DFT results

crystal	space group	case	theory	result
Ga3AlAs4	Amm2	-1.5% uniaxial strain along [001]	PET-OMat-S+D3(BJ) (machine-learned potential)	energy relative to the unstrained cell 1.091 meV/atom; uniaxial stress, positive in tension -1.007 GPa
Ca3BN3	P4/mmm	+1.5% uniaxial strain along [100]	PBEsol	energy relative to the unstrained cell 1.449 meV/atom; uniaxial stress, positive in tension 2.265 GPa
NbW2Mo2	Fmmm	+2% biaxial strain in the (100) plane	PET-MAD-S 1.6 (machine-learned potential)	energy relative to the unstrained cell 13.57 meV/atom; mean in-plane stress, positive in tension 6.708 GPa
KLiTe	P4/nmm	-1.5% biaxial strain in the (001) plane	PET-OMAD-S (machine-learned potential)	energy relative to the unstrained cell 1.433 meV/atom; mean in-plane stress, positive in tension -0.549 GPa